- displacement of 2 H$_{2}$O from aqueous [Ru(H$_{2}$O)$_{6}$]³⁺ by one C$_{2}$H$_{6}$O$_{2}$ to form [Ru(C$_{2}$H$_{6}$O$_{2}$)(H$_{2}$O)$_{4}$]³⁺, ligand, in any protonation state: ethylene glycol: ωB97M-V/SMD//B3LYP-D4 with no outer waters (remark: this method missed its lab check; the method's mean absolute error on like measurements is 8.1 log units) log10 of the association constant at 25 °C 2.1, ΔG°_rxn(25 °C) -11.8 kJ mol⁻¹
- complex formation step [FeCl$_{5}$(H$_{2}$O)]²⁻ + Cl⁻ ⇄ [FeCl$_{6}$]³⁻ + H$_{2}$O in aqueous medium: PBE0-D3(BJ)/SMD//B3LYP-D4 with 12 explicit outer waters (remark: the same calculation in ωB97M-V/SMD missed its lab check; the method's mean absolute error on like measurements is 2.2 log units) log10 of the association constant at 25 °C -5.2